DFT results

Crystal & Symmetry & Case & Functional & Remark & Result \\
\hline
Al5As6GaInP & Cm & - & DFT-PBEsol & - & hole effective mass mh* harmonically averaged over directions 0.202 mₑ \\
β-CdH2O2 & - & 2D sheet, 2-layer & PBEsol+D3(BJ) & doubtful & hole effective mass mh* harmonically averaged over directions 1.078 mₑ \\
KO3RbSn2 & R-3m & - & SCAN & - & hole effective mass mh* harmonically averaged over directions 0.221 mₑ \\
CdI2-type HfS2 & - & 2D sheet, 1L nanosheet & r²SCAN+D3(BJ) & - & hole effective mass mh* harmonically averaged over directions 0.268 mₑ \\
Al4Bi2PSb & I-42m & - & DFT-PBE & - & hole effective mass mh* harmonically averaged over directions 0.123 mₑ \\
SnGe2SeTe2 & P3m1 & - & PW91 & - & hole effective mass mh* harmonically averaged over directions 0.205 mₑ \\
BiSbSTe2 & - & sheet & SCAN & doubtful & hole effective mass mh* harmonically averaged over directions 0.428 mₑ \\
CdO6SnTiZn & R3 & - & DFT-PBEsol & doubtful & hole effective mass mh* harmonically averaged over directions 2.198 mₑ \\
As3Ga5P2 & Imm2 & - & WC & - & hole effective mass mh* harmonically averaged over directions 0.146 mₑ \\
Al2GaO6Sc & R3 & - & DFT (LDA) & doubtful & hole effective mass mh* harmonically averaged over directions 4.270 mₑ \\
CdCl2 & R-3m & 2D sheet, 2-layer & DFT-r2SCAN & doubtful & hole effective mass mh* harmonically averaged over directions 1.120 mₑ \\
Al3As6Ga2In & P1 & - & PBEsol+D3(BJ) & - & hole effective mass mh* harmonically averaged over directions 0.156 mₑ \\
Ga2InSe3 & Cm & - & r²SCAN+D3(BJ) & - & hole effective mass mh* harmonically averaged over directions 0.274 mₑ \\
S2Se4Sn3 & R3 & - & PBE+D3(BJ) & - & hole effective mass mh* harmonically averaged over directions 0.714 mₑ \\
Al4As3P & Amm2 & - & DFT-PBEsol & - & hole effective mass mh* harmonically averaged over directions 0.256 mₑ; arithmetic mean of the Voigt and Reuss shear moduli 40.97 GPa; Hill-averaged Young's modulus 104.2 GPa; frequency of the highest optical mode at Γ in the computed cell 400.0 cm-1; Voigt-Reuss-Hill Poisson ratio ν_VRH 0.271; Vickers hardness (empirical model) 6.187 GPa \\
AlGaO6Sc2 & R3 & - & DFT (LDA) & doubtful & hole effective mass mh* harmonically averaged over directions 2.331 mₑ \\